First-principles data

| Crystal | Space group | Method | V/N [Å³/atom] |
|---|---|---|---|
| TiNbCN | P-6m2 | PET-MAD-S 1.6 (machine-learned potential) | 12.3 |